DFT results

Crystal & System & Functional & Remark & Formation energy (charge -1) [eV] \\
\hline
fluorine interstitial (F_i) in a-In-Ga-Zn-O with In:Ga:Zn = 1:1:2 & fluoride site in the -1 state, F–cation distances 2.19 Å (Zn), 2.24 Å (In), 2.24 Å (In), E$_{F}$ at the CB edge, vs. ½F$_{2}$ & DFT (r2SCAN) & a learned potential made the glass; not checked against measurements; one site in one model & -3.24 \\